DFT results

CsRb2AuC4N4 [Cc] | r2SCAN+D3(BJ)-ATM (remark: doubtful: it includes the strain energy of another functional's geometry) | energy of mixing from Cs3AuC4N4 and Rb3AuC4N4 in the R3c structure 1.795 meV/atom